| formula | space group | case | functional | remark | ΔE_sub [eV] |
|---|---|---|---|---|---|
| Ge3Si3N8 | Imm2 | Sb substituting for Si (6-fold site), 1 in 6 | PBEsol | doubtful: it includes the strain energy of another functional's geometry | 5.67 |
| CuGaTe2 | R-3m | Co replacing Cu (Co_Cu), 1 out of 7 | PBE | - | -0.10 |
| ordered ZrSnS2.5Se1.5 | Cm | P replacing S (P_S) (site 2 of 3), 1 out of 10 | r²SCAN | - | 2.58 |
| CaNi4PbSi2 | P-6m2 | Fe replacing Ni (Fe_Ni) (7-fold site), 1 out of 16 | PET-OMat-S (machine-learned potential) | - | 0.91 |
| ZrSiC2 | R3m | Al substituting for Si, 1 in 7 | LDA | doubtful: it includes the strain energy of another functional's geometry | 0.78 |
| NbPt2Si3 | Pmc2_1 | As replacing Si (As_Si) (next to 1 Nb, 5 Pt and 2 Si), 1 out of 12 | PBE | doubtful: it includes the strain energy of another functional's geometry | 0.66 |
| ordered GaAs0.5Sb0.5 | P3m1 | Si replacing Ga (Si_Ga) (next to 3 As and 1 Sb), 1 out of 18 | MACE-MPA-0 (machine-learned potential) | - | 1.03 |
| zinc blende BN | - | As replacing N (As_N), 1 out of 27 | PBEsol | - | 9.94 |
| ordered Ta0.5Nb0.5Al3 | C2/m | Ga replacing Al (Ga_Al) (next to 8 Al, 2 Nb and 2 Ta), 1 out of 18 | PET-OMAD-S (machine-learned potential) | - | 0.01 |
| FeNbO4 | Cmmm | F replacing O (F_O) (next to 1 Fe and 2 Nb), 1 out of 24 | PBE | - | -1.04 |
| Nb3CN2 | P-6m2 | O substituting for C, 1 in 4 | SevenNet-0 (machine-learned potential) | - | -3.22 |
| B1 HRb | - | Ba replacing Rb (Ba_Rb), 1 out of 27 | r²SCAN | doubtful | 0.23 |